1. scandium indium sulfide ScInS2 [P63/mmc]: N12 (remark: without LO-TO splitting) highest Γ-point phonon frequency 363 cm^-1
2. Ni-Pd-Ag compound NiPd5Ag2 [P2/m]: optB86b-vdW+SOC DOS near EF (about ±0.2 eV) 1.299 states/eV per atom, highest spin magnetic moment among all atomic sites 0.905 Bohr magnetons, maximum absolute local orbital moment 0.120 Bohr magnetons
3. Ba4GeP [P4/mmm], shear strain of +5.4% between the [110] and [001] directions: HISS (remark: without LO-TO splitting) highest Γ-point phonon frequency 194 cm^-1
4. CsRbHCl [R3m], (0001) biaxial strain, ε∥ = +1.6%, ε⊥ = 0: DFT-HSE06 mean nearest-neighbour (NN) spacing 3.251 angstrom, minimum first-shell coordination distance d_min of Rb 3.198 angstrom, longest Rb–neighbour distance in the first coordination sphere 3.329 angstrom